Calculated properties

compound  symmetry  method  volumetric mass density [g/cm3]  energy above the convex hull of competing phases [meV/atom]  cohesive energy per atom [eV atom⁻¹]  density of states at the Fermi level [per eV per atom]  experimental value
tungsten monoboride  Pnma, orthorhombic  r2SCAN  15.57  34  7.42  0.41  WB (tetragonal, I41/amd): density = 15.5 g/cm³, cohesive energy = 7.73 eV per atom (atomization energy from thermochemical data at 298 K)